Within r2SCAN+rVV10, Na9RhSi6O18 (Pc) is found to have a ΔH_f of -2.5 eV per atom.